{"compound": "TaVSi2SbP", "space_group": "No. 99", "method": "RPA@r2SCAN", "ΔH_mix relative to TaVSi2Sb2 (P4mm) and TaVSi2P2 (P4mm) [meV atom⁻¹]": 95.62}